DFT (r2SCAN) gives monoclinic Sc₈Fe₂Rh (C2/m, No. 12) a principal EFG component Vzz at the Fe site of -0.15 ×10²¹ V/m², a Fe-site field-gradient asymmetry parameter of 0.35, a principal EFG component Vzz at the Rh site of -21.8 ×10²¹ V/m² and a Rh-site field-gradient asymmetry parameter of 0.77.
r2SCAN shifted to the HSE06 gap predicts that monoclinic PbAlO(AsO₄) (C2/c, No. 15) has a n(0) of 1.97, a clamped-ion dielectric permittivity ε(∞) of 3.88, a refractive index at 589 nm of 2.01, a long-wavelength birefringence of 0.054, a birefringence at 589 nm of 0.058 and an Abbe no. of 34.
r2SCAN+U predicts that Cs2NiF5 (P4/mmm) has a maximum local spin magnetic moment μ_spin within a sphere of 0.91 Bohr magnetons.
DFT (r2SCAN) gives Ti5NbPt6 (Cmmm) an electronic density of states N(EF) with SO coupling of 0.72 per eV per atom and an E_coh (SOC) of 5.96 eV per atom.